DFT results

| Compound | Space group | Functional | Remark | Hole effective mass (harmonic mean over directions) [m_0] |
|---|---|---|---|---|
| HfCl₄ | P2/c | SCAN | doubtful | 1.726 |